Simulation summary

Ni5 O15 Sr6 (R32) (at a temperature of 300 K) was studied in r2SCAN+U, where its cutoff frequency for 50% of the phonon heat transport equals 55 1/cm and its cutoff frequency for 90% of the phonon heat transport equals 216 1/cm. ω-Zr (P6/mmm) (at 600 K) was studied in r2SCAN, where its cutoff frequency for 50% of the phonon heat transport equals 114 1/cm and its cutoff frequency for 90% of the phonon heat transport equals 156 1/cm. monazite-type BiPO4 (P21/c) (at 300 K) was studied in r2SCAN, where its cutoff frequency for 50% of the phonon heat transport equals 59 1/cm and its cutoff frequency for 90% of the phonon heat transport equals 468 1/cm. P1 S4 Y1 (P-1) (at a temperature of 600 K) was studied in r2SCAN+rVV10, where its cutoff frequency for 50% of the phonon heat transport equals 38 1/cm and its cutoff frequency for 90% of the phonon heat transport equals 132 1/cm. petedunnite (CaZnSi2O6) (at a temperature of 300 K) was studied in r2SCAN, where its cutoff frequency for 50% of the phonon heat transport equals 85 1/cm and its cutoff frequency for 90% of the phonon heat transport equals 334 1/cm. Within r2SCAN, ordered Sc2Se2.5S0.5 (C2/m) (at a temperature of 600 K) is found to have a cutoff frequency for 50% of the phonon heat transport of 48 1/cm and a cutoff frequency for 90% of the phonon heat transport of 122 1/cm. Within r2SCAN, Cu1 O4 Sn1 Zn1 (Imma) (at a temperature of 600 K) is found to have a cutoff frequency for 50% of the phonon heat transport of 61 1/cm and a cutoff frequency for 90% of the phonon heat transport of 167 1/cm. Na1 Nb1 O2 (P63/mmc) (at a temperature of 300 K) was studied in r2SCAN, where its cutoff frequency for 50% of the phonon heat transport equals 152 1/cm and its cutoff frequency for 90% of the phonon heat transport equals 271 1/cm.